formula  symmetry  system  theory  remark  result
Mn₄Co₅Si₄  P-43m  -  r2SCAN meta-GGA  -  theoretical E_gap 0.0 eV
Tl₃Lu₃WO₁₂  R3  -  r2SCAN meta-GGA  -  V/N 13 Å³/atom
NaIr₂Si₂  I4/mmm  -  r2SCAN meta-GGA  -  net spin moment 0.0 Bohr magnetons per atom
Ta₂Nb₄AuIn  Pmma  -  r2SCAN meta-GGA  -  enthalpy of formation 0.0 eV per atom
LaMo2Si2C  P4/mmm  -  r2SCAN meta-GGA  -  V/N 16 Å³/atom
Ba₃CuV₄(PO₄)₈  P1  -  r²SCAN+U  -  theoretical E_gap 0.8 eV
FeNiGa₆  Pmn2₁  (111) slab  r2SCAN meta-GGA  on the FeGa2 side of (111), with the saddle 0.72 eV below the gas  energy barrier for dissociating gaseous H₂ on the surface (r²SCAN) 0 eV
MgZn2-type Mo₂Ni₃Si  -  -  r2SCAN meta-GGA  the magnetic order is undecided  net spin moment 0.2 Bohr magnetons per atom
Cu₈Al  P-31m  -  r2SCAN meta-GGA  -  crystal density 8.38 g/cm³; energy relative to competing phases 50 meV atom⁻¹; E_coh 3.90 eV per atom; N(EF) 0.30 per eV per atom
Sr₃La₄O₃  I4/mmm  -  r²SCAN+rVV10  the magnetic order is undecided  largest local moment 0.13 Bohr magnetons; Js 0.04 T; magnitude of the spin polarization at the Fermi level 16 %
Ag2MgGeS4  I-42m  -  r2SCAN meta-GGA  -  B0 61 GPa
PdInSn  Cmce  -  r2SCAN meta-GGA  -  net spin moment 0.0 Bohr magnetons per atom